First-principles data

Task: estimate the r2SCAN+rVV10 result for isolated Cu atom on free-standing monolayer h-BN with a four-atom hole (one N and its 3 neighbours) passivated by one H on each of its 6 rim atoms (transition-state structure for through-plane migration across the sheet).
Answer: shortest Cu-H distance 2.05 Å